According to r2SCAN meta-GGA, La₂PtAs₂ [P6₃/mmc] ((0001)-plane biaxial strain: +1.5%) has a mean density of states in a window of roughly ±0.2 eV centred on EF of 0.096 states/eV per atom, an energy difference ΔE with respect to the unstrained lattice of 6.626 meV per atom and a mean in-plane stress (negative in compression) of 2.816 GPa.
At the rev-vdW-DF2 level, FeNiTe [P-3m1] shows a mean density of states in a window of roughly ±0.2 eV centred on EF of 0.714 states/eV per atom, an electron spin polarization in an energy window around EF of -9.40 %, a largest on-site spin moment of 2.381 Bohr magnetons, a MAE (positive for easy axis) of 0.002 meV per atom, a MAE per unit volume (positive for easy-axis anisotropy) of 0.017 MJ/m³ and a μ_orb of the most magnetic element of 0.048 Bohr magnetons.
According to WC, Mn2PtNiN [P4/mmm] (at 10 GPa) has a mean density of states in a window of roughly ±0.2 eV centred on EF of 0.811 states/eV per atom, an electron spin polarization in an energy window around EF of 8.87 % and a largest on-site spin moment of 3.117 Bohr magnetons.
At the r2SCAN meta-GGA level, PbSn2HgS4 [P2/m] shows a mean density of states in a window of roughly ±0.2 eV centred on EF of 0.164 states/eV per atom.
At the r2SCAN meta-GGA level, SiGe₂C [P3m1] shows a mean density of states in a window of roughly ±0.2 eV centred on EF of 0.248 states/eV per atom.
According to HSE06 hybrid DFT, PtHg₈ [I4/mmm] has a mean density of states in a window of roughly ±0.2 eV centred on EF of 0.345 states/eV per atom.
According to optB88-vdW+SOC, Co₃IrNi₂ [P2/m] has a mean density of states in a window of roughly ±0.2 eV centred on EF of 1.269 states/eV per atom, a largest on-site spin moment of 1.611 Bohr magnetons and a maximum on-site orbital magnetic moment (absolute value) of 0.087 Bohr magnetons.
At the DFT-LDA level, La₃Ag₂NiSn₃ [P-62m] shows a mean density of states in a window of roughly ±0.2 eV centred on EF of 0.737 states/eV per atom.
At the r2SCAN meta-GGA level, LaCuPO [R-3m] shows a mean density of states in a window of roughly ±0.2 eV centred on EF of 0.460 states/eV per atom.
According to MS2, ScCr₄C₄ [I4/m] has a mean density of states in a window of roughly ±0.2 eV centred on EF of 0.749 states/eV per atom.
According to OFR2, Co₂NiAg₃ [P3m1] ((0001)-plane biaxial strain: +1%) has a mean density of states in a window of roughly ±0.2 eV centred on EF of 0.877 states/eV per atom, an electron spin polarization in an energy window around EF of -64.74 % and a largest on-site spin moment of 1.867 Bohr magnetons.
According to DFT (PBEsol), CuZnAs [P6₃mc] ((11-20)-plane biaxial strain: -4.5%) has a mean density of states in a window of roughly ±0.2 eV centred on EF of 0.092 states/eV per atom, an energy difference ΔE with respect to the unstrained lattice of 32.14 meV per atom and a mean in-plane stress (negative in compression) of -6.883 GPa.
At the DFT-LDA level, Cu2Al [C2/c] shows a mean density of states in a window of roughly ±0.2 eV centred on EF of 0.292 states/eV per atom.
According to LDA+SOC, MnNi [Cmmm] (remark: doubtful) has a mean density of states in a window of roughly ±0.2 eV centred on EF of 1.039 states/eV per atom, a largest on-site spin moment of 2.597 Bohr magnetons and a maximum on-site orbital magnetic moment (absolute value) of 0.020 Bohr magnetons.
According to r2SCAN meta-GGA, WGe₄C₅ [R3m] has a mean density of states in a window of roughly ±0.2 eV centred on EF of 0.136 states/eV per atom.
At the DFT (PBEsol) level, CaMnAl₆ [P4/mmm] shows a mean density of states in a window of roughly ±0.2 eV centred on EF of 0.480 states/eV per atom, a largest on-site spin moment of 2.292 Bohr magnetons, a MAE (positive for easy axis) of -0.025 meV per atom, a MAE per unit volume (positive for easy-axis anisotropy) of -0.210 MJ/m³ and a μ_orb of the most magnetic element of 0.024 Bohr magnetons.
At the DFT (PBEsol) level, Ag₇Cu₃ [C2/m] (pressurized to 12 GPa) shows a mean density of states in a window of roughly ±0.2 eV centred on EF of 0.248 states/eV per atom.
At the PBEsol+SOC level, ε-niobium mononitride (pressurized to 3 GPa) shows a mean density of states in a window of roughly ±0.2 eV centred on EF of 0.562 states/eV per atom.
At the optB88-vdW level, rutile tungsten(IV) oxide [P4₂/mnm] shows a mean density of states in a window of roughly ±0.2 eV centred on EF of 0.320 states/eV per atom.
According to DFT (PBEsol), Ba₂TaO₄ [I4/mmm] has a mean density of states in a window of roughly ±0.2 eV centred on EF of 0.302 states/eV per atom.
According to r2SCAN meta-GGA, Hf₅FeZn₄ [P4/mmm] has a mean density of states in a window of roughly ±0.2 eV centred on EF of 0.368 states/eV per atom, an electron spin polarization in an energy window around EF of 9.80 %, a largest on-site spin moment of 1.623 Bohr magnetons and a μ_orb of the most magnetic element of 0.051 Bohr magnetons.
According to DFT (PBEsol), BaPbAs [P2₁/m] (remark: doubtful: it relaxed to a cell whose proportions differ from the given one's by over 8%) has a mean density of states in a window of roughly ±0.2 eV centred on EF of 0.627 states/eV per atom.
At the DFT (PBEsol) level, dizirconium silicide [I4/mcm] (+1.5% [001] uniaxial strain) shows a mean density of states in a window of roughly ±0.2 eV centred on EF of 0.585 states/eV per atom, an energy difference ΔE with respect to the unstrained lattice of 2.763 meV per atom and a uniaxial stress σ (positive in tension) of 2.808 GPa.
According to DFT-LDA, ZrMoCN [R3m] has a mean density of states in a window of roughly ±0.2 eV centred on EF of 0.384 states/eV per atom and an average Fermi velocity of 4.875 10⁵ m/s.